Calculated properties

Calculations on cubic AgLaZn2 in Fm-3m, #225 with r2SCAN yield a reflectance at 589 nm of 62.34 %, a refractive index at 589 nm of 2.542, an extinction coefficient at 589 nm of 3.802, a refractive index at 193 nm of 1.325 and an extinction coefficient at 193 nm of 2.289.
With BEEF-vdW, we obtain for InAl3N2Sb2 in Cmm2 a reflectance at 589 nm of 45.72 %, a refractive index at 589 nm of 2.832, an extinction coefficient at 589 nm of 2.487, a refractive index at 193 nm of 1.183 and an extinction coefficient at 193 nm of 2.106.
Calculations on tetragonal LaOScSe2 in P4/nmm, #129 with PBEsol yield a reflectance at 589 nm of 33.88 %, a refractive index at 589 nm of 3.695, an extinction coefficient at 589 nm of 0.556, a refractive index at 193 nm of 1.997 and an extinction coefficient at 193 nm of 1.764.
With r2SCAN-L, we obtain for cubic AuGeSb in F-43m, #216 (uniaxial strain ε = +2% along [110]) a reflectance at 589 nm of 69.02 %, a refractive index at 589 nm of 2.759, an extinction coefficient at 589 nm of 4.636, a refractive index at 193 nm of 0.743 and an extinction coefficient at 193 nm of 2.218.
With r2SCAN, we obtain for monoclinic As4Ni2Pd2TiZr2 in Pm, #6 ((001) biaxial strain, ε_∥ = +3%, ε_⊥ = 0) a reflectance at 589 nm of 51.10 %, a refractive index at 589 nm of 3.419, an extinction coefficient at 589 nm of 2.905, a refractive index at 193 nm of 1.780 and an extinction coefficient at 193 nm of 2.019.
With TASK, we obtain for RuAl2 in I4/mmm (+2% uniaxial strain along [110], other dimensions held) a reflectance at 589 nm of 40.35 %, a refractive index at 589 nm of 4.361, an extinction coefficient at 589 nm of 0.710, a refractive index at 193 nm of 2.193 and an extinction coefficient at 193 nm of 2.464.
With PBEsol, we obtain for tetragonal O4Sr2Tc in I4/mmm, #139 a reflectance at 589 nm of 2.046 %, a refractive index at 589 nm of 1.321, an extinction coefficient at 589 nm of 0.085, a refractive index at 193 nm of 2.398 and an extinction coefficient at 193 nm of 0.960.
With r2SCAN, we obtain for cubic PtSSb in P213, #198 (external pressure of 4 GPa) a reflectance at 589 nm of 35.19 %, a refractive index at 589 nm of 3.261, an extinction coefficient at 589 nm of 1.403, a refractive index at 193 nm of 1.905 and an extinction coefficient at 193 nm of 2.125.
With r2SCAN, we obtain for PbNiBiF in P4/nmm (-0.75% uniaxial strain along [001]) a reflectance at 589 nm of 46.57 %, a refractive index at 589 nm of 3.095, an extinction coefficient at 589 nm of 2.530, a refractive index at 193 nm of 1.023 and an extinction coefficient at 193 nm of 1.827.
Calculations on hexagonal Ni7Re in P-6m2, #187 with r2SCAN yield a reflectance at 589 nm of 69.46 %, a refractive index at 589 nm of 3.366, an extinction coefficient at 589 nm of 5.002, a refractive index at 193 nm of 1.508 and an extinction coefficient at 193 nm of 1.661.
Calculations on monoclinic As2SSe2 in C2/m, #12 (external pressure of 1 GPa) with rev-vdW-DF2 yield a reflectance at 589 nm of 56.50 %, a refractive index at 589 nm of 5.447, an extinction coefficient at 589 nm of 2.920, a refractive index at 193 nm of 0.907 and an extinction coefficient at 193 nm of 1.765. Experimentally, As2SSe2 (amorphous) at ambient pressure has a refractive index of 2.7 (at 1550 nm).
Calculations on tetragonal RuTa in P4/mmm, #123 ((100) biaxial strain, ε_∥ = +1%, ε_⊥ = 0) with r2SCAN yield a reflectance at 589 nm of 49.55 %, a refractive index at 589 nm of 4.013, an extinction coefficient at 589 nm of 2.586, a refractive index at 193 nm of 1.344 and an extinction coefficient at 193 nm of 3.213.
With r2SCAN, we obtain for trigonal AsIn6P3Sb2 in P3m1, #156 a reflectance at 589 nm of 37.74 %, a refractive index at 589 nm of 3.950, an extinction coefficient at 589 nm of 0.937, a refractive index at 193 nm of 1.079 and an extinction coefficient at 193 nm of 2.357.
Calculations on Sc5IrIn4 in P4/mmm (-1% biaxial strain in the (001) plane) with PBEsol yield a reflectance at 589 nm of 53.23 %, a refractive index at 589 nm of 3.150, an extinction coefficient at 589 nm of 3.118, a refractive index at 193 nm of 0.761 and an extinction coefficient at 193 nm of 2.349.
With LAK, we obtain for orthorhombic Al6NbTi in Cmme, #67 (external pressure of 8 GPa) a reflectance at 589 nm of 52.01 %, an extinction coefficient at 589 nm of 2.612, a refractive index at 193 nm of 1.704 and an extinction coefficient at 193 nm of 3.293.
With TASK, we obtain for hexagonal BiCs2PZn2 in P-6m2, #187 a reflectance at 589 nm of 24.10 %, a refractive index at 589 nm of 2.847, an extinction coefficient at 589 nm of 0.452, a refractive index at 193 nm of 1.713 and an extinction coefficient at 193 nm of 1.174.
With G0W0+BSE, we obtain for monoclinic CdO7Si2Sn in C2, #5 a reflectance at 589 nm of 8.208 % and a refractive index at 589 nm of 1.803.
Calculations on orthorhombic As3GaIn5Sb3 in Pmm2, #25 with r2SCAN yield a reflectance at 589 nm of 39.04 %, a refractive index at 589 nm of 3.943, a refractive index at 193 nm of 0.956 and an extinction coefficient at 193 nm of 2.238.
Calculations on monoclinic Cu2Se3Si in Cm, #8 with optB86b-vdW yield a reflectance at 589 nm of 32.20 %, a refractive index at 589 nm of 3.329, an extinction coefficient at 589 nm of 0.950, a refractive index at 193 nm of 2.300 and an extinction coefficient at 193 nm of 2.059.
With SOGGA, we obtain for ZnAl2GeO6 in P-3m1 a reflectance at 589 nm of 9.624 %, a refractive index at 589 nm of 1.899, an extinction coefficient at 589 nm of 0.033, a refractive index at 193 nm of 2.113 and an extinction coefficient at 193 nm of 0.423.
Calculations on tetragonal Si2VZr2 in P4/mbm, #127 with r2SCAN yield a reflectance at 589 nm of 49.65 %, a refractive index at 589 nm of 3.209, an extinction coefficient at 589 nm of 2.789, a refractive index at 193 nm of 2.323 and an extinction coefficient at 193 nm of 2.268.
With r2SCAN, we obtain for Li8Cu in I4/mmm a reflectance at 589 nm of 91.79 %, a refractive index at 589 nm of 0.243, an extinction coefficient at 589 nm of 3.213, a refractive index at 193 nm of 0.445 and an extinction coefficient at 193 nm of 0.817.
Calculations on hexagonal Al2IrMg4Pt in P-6m2, #187 (external pressure of 6 GPa) with LAK yield a reflectance at 589 nm of 43.41 %, a refractive index at 589 nm of 2.864, an extinction coefficient at 589 nm of 2.305, a refractive index at 193 nm of 1.322 and an extinction coefficient at 193 nm of 1.776.
Calculations on Bi2Ir2O7 pyrochlore (-1.5% (111) biaxial strain) with r2SCAN yield a reflectance at 589 nm of 10.13 %, a refractive index at 589 nm of 1.802, an extinction coefficient at 589 nm of 0.412, a refractive index at 193 nm of 1.937 and an extinction coefficient at 193 nm of 1.967.